When tin-doped InSb (F-43m) with a dopant concentration of 4.5×10²⁰ atoms/cm³ (3.12% of the indium replaced) (periodic doping, neutral charge state, lattice vectors held at pristine r2SCAN+rVV10 values, SOC off) is calculated with TASK on r2SCAN geometries (remark: not checked against measurements; the sampled k-points may miss some valleys), the Fermi energy measured from the bottom of the conduction band in the dopant-free host with as many added electrons and a uniform neutralizing background is 0.991 eV.
We ran G0W0@ωB97X-D3(BJ)//ωB97X-D3(BJ) on gaseous SiCl3(iPr-amd) (name: trichloro(N,N'-diisopropylacetamidinato)silane) and found that its electron binding energy of occupied level 7, numbered downward from the highest with degenerate levels taken together is 12.3 eV, its electron binding energy of occupied level 8, numbered downward from the highest with degenerate levels taken together is 12.8 eV, its electron binding energy of occupied level 9, numbered downward from the highest with degenerate levels taken together is 13.1 eV, its electron binding energy of occupied level 10, numbered downward from the highest with degenerate levels taken together is 13.2 eV, its electron binding energy of occupied level 11, numbered downward from the highest with degenerate levels taken together is 13.5 eV and its electron binding energy of occupied level 12, numbered downward from the highest with degenerate levels taken together is 13.8 eV.
We ran PBEsol on HSE06 geometries on a pair made of a S atom occupying an O lattice site and a Cu atom occupying a Zn lattice site in wurtzite zinc oxide (P6₃mc) (charge 0, spin 1/2, about Cs symmetry, nucleus: S with 1 Cu at 2.22 Å and 3 Zn at 2.25 to 2.26 Å, part of the defect, 2.22 Å from the atom with the most spin) and found that its ³³S NQCC is -10.6 MHz and its net spin within the atom's Voronoi cell is 0.174 electrons.
We ran optB88-vdW//rev-vdW-DF2 on the dissociation of adsorbed cyclo[CH(SiCl₂)CHCHCHCH] into adsorbed cyclo[CH(SiCl)CHCHCHCH] and adsorbed Cl on the Si-terminated (021) surface of C49-TiSi₂ (cell axes ordered a < c < b) (remark: the same calculation in rev-vdW-DF2 missed its lab check) and found that its activation energy from the adsorbed reactant is 0.32 eV.